DFT results

PBEsol gives a neutral rhodium-on-tungsten antisite defect (Rh_W) in Mg3WRh4 intermetallic in I4/mmm (32-atom simulation cell) a density of states within about 0.4 eV of the Fermi energy of 0.475 states/eV per atom.

HSE06 gives Ca2Ir2InSn3 intermetallic in Cm a density of states within about 0.4 eV of the Fermi energy of 0.321 states/eV per atom.

optB88-vdW gives Y2PtSi3 in P6/mmm a density of states within about 0.4 eV of the Fermi energy of 0.337 states/eV per atom.

HSE06 predicts that ordered La4As2.5P0.5 in I-4 has a density of states within about 0.4 eV of the Fermi energy of 0.746 states/eV per atom, a G_H of 33.70 GPa, an E_Hill of 86.43 GPa, a C11 of 127.4 GPa, a C12 of 39.88 GPa and a C13 of 34.40 GPa.

r2SCAN+SOC gives ordered VZn1.5Hg0.5Ga in Fmmm a density of states within about 0.4 eV of the Fermi energy of 0.378 states/eV per atom and a mixing enthalpy with respect to P4/mmm VZn2Ga and P4/mmm VHg2Ga of 28.42 meV per atom.

PBEsol gives a neutral tin-on-scandium antisite defect (Sn_Sc) (14-fold site) in Sc4RuRh2Sn intermetallic in R-3m (32-atom simulation cell) a density of states within about 0.4 eV of the Fermi energy of 0.488 states/eV per atom.

r2SCAN+D3(BJ) predicts that indium at the zinc position (In_Zn) in La5Zn2Sn intermetallic in I4/mcm (1 in every 8 substituted) has a density of states within about 0.4 eV of the Fermi energy of 1.068 states/eV per atom.

r2SCAN+rVV10 predicts that a neutral manganese vacancy defect (Vac_Mn) in yttrium manganese carbide YMnC2 in P63/mmc (32-atom simulation cell) has a density of states within about 0.4 eV of the Fermi energy of 0.339 states/eV per atom, a spin polarization ratio near the Fermi energy of 6.43 %, a total spin moment per cell of 19.27 μ_B and a maximum local spin moment of 3.013 μ_B.